{"formula": "In₂AlP₃", "sg": "I4̄m2, #119", "case": "negative charge carriers (e⁻)", "xc": "HSE06+SOC", "Seebeck coefficient at 300 K (doping 1e+18 per cm³) [μV/K]": -254, "Seebeck coefficient at 300 K (doping 1e+19 per cm³) [μV/K]": -114, "Seebeck coefficient at 300 K (doping 1e+20 per cm³) [μV/K]": -93, "Seebeck coefficient at 300 K (doping 1e+21 per cm³) [μV/K]": -42}
{"formula": "Li4Sr3Ge2N6", "sg": "C2/m", "case": "holes", "xc": "HSE06+SOC", "Seebeck coefficient at 300 K (doping 1e+18 per cm³) [μV/K]": 601, "Seebeck coefficient at 300 K (doping 1e+19 per cm³) [μV/K]": 403, "Seebeck coefficient at 300 K (doping 1e+20 per cm³) [μV/K]": 208, "Seebeck coefficient at 300 K (doping 1e+21 per cm³) [μV/K]": 55}
{"formula": "In₂SnO₅", "sg": "Cmcm, #63", "case": "negative charge carriers (e⁻)", "xc": "HSE06+SOC", "Seebeck coefficient at 300 K (doping 1e+18 per cm³) [μV/K]": -314, "Seebeck coefficient at 300 K (doping 1e+19 per cm³) [μV/K]": -136, "Seebeck coefficient at 300 K (doping 1e+20 per cm³) [μV/K]": -35}
{"formula": "Hg₂P₃Cl", "sg": "C2/c, #15", "case": "hole carriers", "xc": "r2SCAN+SOC", "Seebeck coefficient at 300 K (doping 1e+18 per cm³) [μV/K]": 498, "Seebeck coefficient at 300 K (doping 1e+19 per cm³) [μV/K]": 304, "Seebeck coefficient at 300 K (doping 1e+20 per cm³) [μV/K]": 134, "Seebeck coefficient at 300 K (doping 1e+21 per cm³) [μV/K]": 43}
{"formula": "K₂AgSb", "sg": "Cmcm, #63", "case": "negative charge carriers (e⁻)", "xc": "r2SCAN+SOC", "Seebeck coefficient at 300 K (doping 1e+18 per cm³) [μV/K]": -408, "Seebeck coefficient at 300 K (doping 1e+19 per cm³) [μV/K]": -217, "Seebeck coefficient at 300 K (doping 1e+20 per cm³) [μV/K]": -72, "Seebeck coefficient at 300 K (doping 1e+21 per cm³) [μV/K]": -47}
{"formula": "CuInTeS", "sg": "Cc, #9", "case": "negative charge carriers (e⁻)", "xc": "HSE06+SOC", "Seebeck coefficient at 300 K (doping 1e+18 per cm³) [μV/K]": -227, "Seebeck coefficient at 300 K (doping 1e+19 per cm³) [μV/K]": -81, "Seebeck coefficient at 300 K (doping 1e+20 per cm³) [μV/K]": -27}
{"formula": "post-perovskite MgSiO₃", "case": "hole carriers", "xc": "HSE06+SOC", "Seebeck coefficient at 300 K (doping 1e+18 per cm³) [μV/K]": 742, "Seebeck coefficient at 300 K (doping 1e+19 per cm³) [μV/K]": 544, "Seebeck coefficient at 300 K (doping 1e+20 per cm³) [μV/K]": 350, "Seebeck coefficient at 300 K (doping 1e+21 per cm³) [μV/K]": 177}
{"formula": "Cd2OSe", "sg": "I-42d", "case": "electrons", "xc": "HSE06+SOC", "Seebeck coefficient at 300 K (doping 1e+18 per cm³) [μV/K]": -215, "Seebeck coefficient at 300 K (doping 1e+19 per cm³) [μV/K]": -73}
{"formula": "Be2SeS", "sg": "I-42d", "case": "electrons", "xc": "r2SCAN+SOC", "Seebeck coefficient at 300 K (doping 1e+18 per cm³) [μV/K]": -468, "Seebeck coefficient at 300 K (doping 1e+19 per cm³) [μV/K]": -274, "Seebeck coefficient at 300 K (doping 1e+20 per cm³) [μV/K]": -106, "Seebeck coefficient at 300 K (doping 1e+21 per cm³) [μV/K]": -26}
{"formula": "MgSnAsP", "sg": "I2₁2₁2₁, #24", "case": "negative charge carriers (e⁻)", "xc": "HSE06+SOC", "Seebeck coefficient at 300 K (doping 1e+18 per cm³) [μV/K]": -239, "Seebeck coefficient at 300 K (doping 1e+19 per cm³) [μV/K]": -86, "Seebeck coefficient at 300 K (doping 1e+20 per cm³) [μV/K]": -54}
{"formula": "SrTa₂O₆", "sg": "P3̄1m, #162", "case": "hole carriers", "xc": "HSE06+SOC", "Seebeck coefficient at 300 K (doping 1e+18 per cm³) [μV/K]": 742, "Seebeck coefficient at 300 K (doping 1e+19 per cm³) [μV/K]": 544, "Seebeck coefficient at 300 K (doping 1e+20 per cm³) [μV/K]": 347, "Seebeck coefficient at 300 K (doping 1e+21 per cm³) [μV/K]": 155}
{"formula": "petedunnite (CaZnSi₂O₆)", "case": "negative charge carriers (e⁻)", "xc": "HSE06+SOC", "Seebeck coefficient at 300 K (doping 1e+18 per cm³) [μV/K]": -380, "Seebeck coefficient at 300 K (doping 1e+19 per cm³) [μV/K]": -192, "Seebeck coefficient at 300 K (doping 1e+20 per cm³) [μV/K]": -57}
{"formula": "RbScCr₂O₈", "sg": "C2/m, #12", "case": "negative charge carriers (e⁻)", "xc": "r2SCAN+SOC", "Seebeck coefficient at 300 K (doping 1e+18 per cm³) [μV/K]": -583, "Seebeck coefficient at 300 K (doping 1e+19 per cm³) [μV/K]": -386, "Seebeck coefficient at 300 K (doping 1e+20 per cm³) [μV/K]": -198, "Seebeck coefficient at 300 K (doping 1e+21 per cm³) [μV/K]": -77}
{"formula": "β-In₂S₃", "case": "hole carriers", "xc": "r2SCAN+SOC", "Seebeck coefficient at 300 K (doping 1e+18 per cm³) [μV/K]": 632, "Seebeck coefficient at 300 K (doping 1e+19 per cm³) [μV/K]": 433, "Seebeck coefficient at 300 K (doping 1e+20 per cm³) [μV/K]": 233, "Seebeck coefficient at 300 K (doping 1e+21 per cm³) [μV/K]": 35}
{"formula": "Ba₂CaMgAl₂F₁₄", "sg": "C2/c, #15", "case": "hole carriers", "xc": "HSE06+SOC", "remark": "The holes are so heavy that they may hop rather than move in bands, which the calculation assumes", "Seebeck coefficient at 300 K (doping 1e+18 per cm³) [μV/K]": 764, "Seebeck coefficient at 300 K (doping 1e+19 per cm³) [μV/K]": 566, "Seebeck coefficient at 300 K (doping 1e+20 per cm³) [μV/K]": 368, "Seebeck coefficient at 300 K (doping 1e+21 per cm³) [μV/K]": 176}
{"formula": "Sr₄SbPO", "sg": "I4mm, #107", "case": "negative charge carriers (e⁻)", "xc": "HSE06+SOC", "Seebeck coefficient at 300 K (doping 1e+18 per cm³) [μV/K]": -351, "Seebeck coefficient at 300 K (doping 1e+19 per cm³) [μV/K]": -167, "Seebeck coefficient at 300 K (doping 1e+20 per cm³) [μV/K]": -50}
{"formula": "ZnMo2O7", "sg": "P21", "case": "holes", "xc": "r2SCAN+SOC", "Seebeck coefficient at 300 K (doping 1e+18 per cm³) [μV/K]": 716, "Seebeck coefficient at 300 K (doping 1e+19 per cm³) [μV/K]": 518, "Seebeck coefficient at 300 K (doping 1e+20 per cm³) [μV/K]": 323, "Seebeck coefficient at 300 K (doping 1e+21 per cm³) [μV/K]": 150}
{"formula": "Cu₂ZnGeSe₂S₂", "sg": "Pmn2₁, #31", "case": "negative charge carriers (e⁻)", "xc": "HSE06+SOC", "Seebeck coefficient at 300 K (doping 1e+18 per cm³) [μV/K]": -270, "Seebeck coefficient at 300 K (doping 1e+19 per cm³) [μV/K]": -105, "Seebeck coefficient at 300 K (doping 1e+20 per cm³) [μV/K]": -60}
{"formula": "Li₃LaBi₂", "sg": "P3̄m1, #164", "case": "negative charge carriers (e⁻)", "xc": "HSE06+SOC", "Seebeck coefficient at 300 K (doping 1e+18 per cm³) [μV/K]": -20, "Seebeck coefficient at 300 K (doping 1e+19 per cm³) [μV/K]": -23, "Seebeck coefficient at 300 K (doping 1e+20 per cm³) [μV/K]": -41, "Seebeck coefficient at 300 K (doping 1e+21 per cm³) [μV/K]": -40}
{"formula": "Pd3Bi2S2", "sg": "C2/m", "case": "holes", "xc": "HSE06+SOC", "Seebeck coefficient at 300 K (doping 1e+18 per cm³) [μV/K]": -5, "Seebeck coefficient at 300 K (doping 1e+19 per cm³) [μV/K]": -5, "Seebeck coefficient at 300 K (doping 1e+20 per cm³) [μV/K]": -5, "Seebeck coefficient at 300 K (doping 1e+21 per cm³) [μV/K]": -7}
{"formula": "larnite (Ca₂SiO₄)", "case": "negative charge carriers (e⁻)", "xc": "r2SCAN+SOC", "Seebeck coefficient at 300 K (doping 1e+18 per cm³) [μV/K]": -409, "Seebeck coefficient at 300 K (doping 1e+19 per cm³) [μV/K]": -218, "Seebeck coefficient at 300 K (doping 1e+20 per cm³) [μV/K]": -71}
{"formula": "Ge7Si9", "sg": "P1", "case": "electrons", "xc": "r2SCAN+SOC", "remark": "The undoped crystal's own electrons and holes change the coefficient by 10 μV/K or more up to 10¹⁸ per cm³ at 600 K and up to 10¹⁹ at 900 K, and the second set's often at heavier doping and lower temperature too. Those values hang on the gap, and on giving electrons and holes the same relaxation time. r2SCAN usually makes a gap too narrow. HSE06 gives these bands a gap of 1.00 eV", "Seebeck coefficient at 300 K (doping 1e+18 per cm³) [μV/K]": -516, "Seebeck coefficient at 300 K (doping 1e+19 per cm³) [μV/K]": -320, "Seebeck coefficient at 300 K (doping 1e+20 per cm³) [μV/K]": -139, "Seebeck coefficient at 300 K (doping 1e+21 per cm³) [μV/K]": -38}
{"formula": "TiS2", "sg": "P63mc", "case": "electrons", "xc": "HSE06+SOC", "Seebeck coefficient at 300 K (doping 1e+18 per cm³) [μV/K]": -690, "Seebeck coefficient at 300 K (doping 1e+19 per cm³) [μV/K]": -492, "Seebeck coefficient at 300 K (doping 1e+20 per cm³) [μV/K]": -294, "Seebeck coefficient at 300 K (doping 1e+21 per cm³) [μV/K]": -105}
{"formula": "tetragonal LaVO₄", "case": "negative charge carriers (e⁻)", "xc": "HSE06+SOC", "Seebeck coefficient at 300 K (doping 1e+18 per cm³) [μV/K]": -509, "Seebeck coefficient at 300 K (doping 1e+19 per cm³) [μV/K]": -313, "Seebeck coefficient at 300 K (doping 1e+20 per cm³) [μV/K]": -136, "Seebeck coefficient at 300 K (doping 1e+21 per cm³) [μV/K]": -36}